{"compound": "Hf2Co", "space_group": "P-3m1, #164", "method": "r2SCAN", "remark": "doubtful", "frequency of the lowest Γ-point optical mode (negative values denote imaginary frequencies) [cm^-1]": -132.3}
{"compound": "Zr4W", "space_group": "I4/m", "method": "PBEsol", "frequency of the lowest Γ-point optical mode (negative values denote imaginary frequencies) [cm^-1]": 93.36}